O diffusion along the (20-21)[1-210] symmetric tilt grain boundary in hcp Ru
functional: PBEsol
remark: the same calculation in r2SCAN missed its lab check
ΔE_seg (reference: most stable solute site in bulk Ru, negative = segregation favored): -1.30 eV